MgCN2 (Pnma), S substituting for N (site 2 of 2), 1 in 16 / optB88-vdW / net spin moment of the cell: 1 μB / largest spin moment on one atom: 0.232 μB
chalcopyrite CuBSe2 (I-42d, #122), Ge_Cu, 1 out of 10 / DFT-LDA / net spin moment of the cell: 0.926 μB / largest spin moment on one atom: 0.500 μB
Sc3In2Al3N8 (P2/m), neutral N interstitial, 32-atom cell / r²SCAN+rVV10 / net spin moment of the cell: 1 μB / largest spin moment on one atom: 0.218 μB
TiZrBa2O6 (Fm-3m, #225), Nb_Zr, 1 out of 4 / HISS (remark: doubtful) / net spin moment of the cell: 0.500 μB / largest spin moment on one atom: 0.097 μB
Co7Ga (Fm-3m), Ge substituting for Ga, 1 in 4 / GGA-PBEsol (remark: doubtful) / net spin moment of the cell: 39.1 μB
Ca2ZnN2 (I4/mmm), Cu substituting for Zn, 1 in 5 / DFT-LDA (remark: doubtful) / net spin moment of the cell: 0.000 μB / largest spin moment on one atom: 0.000 μB
K2Li2ThS4 (C2/m), Ca substituting for K, 1 in 8 / r²SCAN (remark: doubtful: the moment doesn't fit the electron count, so bands are partly filled on this k-mesh) / net spin moment of the cell: 0.556 μB / largest spin moment on one atom: 0.097 μB
yttrium orthovanadate (YVO4) (C2/c, #15), Nb_Y, 1 out of 4 / GAM / net spin moment of the cell: 1.997 μB / largest spin moment on one atom: 0.886 μB
Sr2BN2F (Pnma, #62), Na_Sr (9-fold site), 1 out of 16 / DD-RSH-CAM (remark: doubtful: the moment doesn't fit the electron count, so bands are partly filled on this k-mesh) / net spin moment of the cell: 0.505 μB / largest spin moment on one atom: 0.086 μB
barium titanate (BaTiO3) (C2221, #20), Lu_Ba (site 1 of 2), 1 out of 6 / GGA-PBEsol (remark: doubtful) / net spin moment of the cell: 0.113 μB / largest spin moment on one atom: 0.018 μB
PbThRb2S4 (P2/m, #10), neutral Pb_Th, supercell of 32 atoms / GAM (remark: doubtful: the moment doesn't fit the electron count, so bands are partly filled on this k-mesh) / net spin moment of the cell: 1.407 μB / largest spin moment on one atom: 0.129 μB
rhombohedral indium monoselenide, Mn_In (site 2 of 2), 1 out of 14 / r²SCAN+D3(BJ) (remark: doubtful: the moment doesn't fit the electron count, so bands are partly filled on this k-mesh) / net spin moment of the cell: 4.25 μB / largest spin moment on one atom: 4.217 μB
SnHfSrRaO6 (F-43m, #216), Nb_Hf, 1 out of 4 / PBEsol+SOC / net spin moment of the cell: 0.994 μB / largest spin moment on one atom: 0.692 μB / largest orbital moment on one atom, in size: 0.332 μB
In2AgNaTe4 (I-42m, #121), Sn_In, 1 out of 10 / r²SCAN+rVV10 (remark: doubtful: the k-mesh, or the interpolation on it, may be too coarse) / net spin moment of the cell: 0.250 μB / largest spin moment on one atom: 0.037 μB
Ba3SiO (Pnma), neutral Cu interstitial, 40-atom cell / BEEF-vdW (remark: doubtful) / net spin moment of the cell: 0.002 μB / largest spin moment on one atom: 0.000 μB
Li2US3 (C2/m), neutral Li vacancy (site 2 of 3), 36-atom cell / r²SCAN / net spin moment of the cell: 11 μB / largest spin moment on one atom: 2.012 μB